Computed values

## wurtzite GaN [P63mc], lithium-phosphorus pair (Li_{Ga}–P_{N}), charge -1, spin 1/2, about C3v symmetry, nucleus: Ga with 3 N at 1.93 to 1.95 Å and 1 P at 2.24 Å, 2.24 Å from the atom with the most spin, mean of 3 alike
PBEsol on HSE06 geometries results
remark: the isotropic part lacks core polarization
isotropic ⁶⁹Ga hyperfine coupling a: -8.65 MHz
axial ⁶⁹Ga hyperfine coupling b (A∥ = a + 2b): 4.44 MHz